Simulation summary

Q: What does SevenNet-0 (machine-learned potential) give for the sodium bismuth fluoride Na5BiF8 in C2/m (remark: without LO-TO splitting)?
A: The top zone-centre optical mode is 393 cm-1.

Task: estimate the DFT-PBEsol result for Au2CuPS4 in I-4 (remark: without LO-TO splitting).
Answer: top zone-centre optical mode 432 cm-1

Q: What does PET-OMat-S+D3(BJ) (machine-learned potential) give for MoSTe in Cm (-1.5% uniaxial strain along [010]) (remark: without LO-TO splitting)?
A: The top zone-centre optical mode is 420 cm-1.

Task: estimate the DFT-PBEsol result for intermetallic Zr2TiRh in P4/mmm (remark: without LO-TO splitting).
Answer: top zone-centre optical mode 237 cm-1

Task: estimate the DFT-r2SCAN result for Ag2GeSiS4 in Fmm2 (remark: without LO-TO splitting).
Answer: top zone-centre optical mode 523 cm-1

Q: What does SevenNet-0 (machine-learned potential) give for GeSn2 in P3m1 (uniaxial strain ∥ [0001]: +3%) (remark: without LO-TO splitting)?
A: The top zone-centre optical mode is 202 cm-1.

Task: estimate the r2SCAN+D3(BJ) result for Te2As2S in R-3m (at 4 GPa) (remark: without LO-TO splitting).
Answer: top zone-centre optical mode 241 cm-1

Q: What does HSEsol give for intermetallic Mg3Ca in Pm-3m (remark: without LO-TO splitting)?
A: The top zone-centre optical mode is 225 cm-1.

Task: estimate the DFT-PBEsol result for intermetallic TaW4Ru in P-3m1 (remark: without LO-TO splitting).
Answer: top zone-centre optical mode 201 cm-1

Task: estimate the DFT-PBEsol result for the tantalum niobium nitride Ta5NbN6 in P-6 (remark: without LO-TO splitting).
Answer: top zone-centre optical mode 697 cm-1

Task: estimate the DFT-HSE06 result for the indium copper tin sulfide InCuSnS3 in P2_1/m (remark: without LO-TO splitting).
Answer: top zone-centre optical mode 296 cm-1

Task: estimate the SevenNet-0 (machine-learned potential) result for MnCo4Ga3 in R-3m (remark: without LO-TO splitting).
Answer: top zone-centre optical mode 223 cm-1

Q: What does CHGNet 0.3.0 (machine-learned potential) give for the titanium selenide Ti2Se in P6_3/mmc (same cell size and shape as Hf2Se) (remark: without LO-TO splitting)?
A: The top zone-centre optical mode is 176 cm-1.

Q: What does DFT-HSE06 give for FeNi2MgN in P4/mmm (remark: without LO-TO splitting)?
A: The top zone-centre optical mode is 719 cm-1.

Q: What does optB88-vdW give for TiPtSSe3 in Pm (remark: without LO-TO splitting)?
A: The top zone-centre optical mode is 403 cm-1.

Task: estimate the PET-OMat-S (machine-learned potential) result for ZrRhPdPt in Pmmm (remark: without LO-TO splitting).
Answer: top zone-centre optical mode 195 cm-1

Q: What does DFT-PBEsol give for intermetallic NiAu4Ag in P4/mmm (+4.5% shear, axes [100] and [001]) (remark: without LO-TO splitting)?
A: The top zone-centre optical mode is 225 cm-1.

Task: estimate the PET-MAD-S 1.6 (machine-learned potential) result for intermetallic Ba2AgCu2 in R-3m (remark: without LO-TO splitting).
Answer: top zone-centre optical mode 181 cm-1

Task: estimate the DFT-r2SCAN result for Au3Cu in Pm-3m (-1.5% uniaxial strain along [111]) (remark: without LO-TO splitting).
Answer: top zone-centre optical mode 160 cm-1

Task: estimate the PET-MAD-S 1.6 (machine-learned potential) result for ordered Sn2.5Si1.5C in R3m (remark: without LO-TO splitting).
Answer: top zone-centre optical mode 708 cm-1

Task: estimate the DFT-PBEsol result for the scandium copper silver selenide Sc2CuAgSe4 in Cm (pressure: 3 GPa) (remark: without LO-TO splitting).
Answer: top zone-centre optical mode 282 cm-1

Task: estimate the optPBE-vdW result for B2 CoGa (remark: without LO-TO splitting).
Answer: top zone-centre optical mode 223 cm-1

Q: What does DFT-PBEsol give for CaNa2SiSTe3 in Cm (remark: without LO-TO splitting)?
A: The top zone-centre optical mode is 486 cm-1.

Q: What does DFT-HSE06 give for BaCd2 in P6/mmm (remark: doubtful: it relaxed to a cell whose proportions differ from the given one's by over 8%; without LO-TO splitting)?
A: The top zone-centre optical mode is 104 cm-1.